Simulation summary

Calculations on a Si vacancy (V_Si) near the interface of SiO2 with the polar basal faces of 4H-SiC (in 4H-SiC, 3.8 Å from C-face SiO2/4H-SiC(000-1) interface 2, site coordinated by 4 C) with HISS (remark: one site in one model; shallow levels aren't counted; the defect moves or rebonds away from this site) yield a stable charge state in the p-type limit (EF at the top of the 4H-SiC valence band) of 2 e and a thermodynamically stable charge state with the Fermi level at the 4H-SiC CBM of -3 e.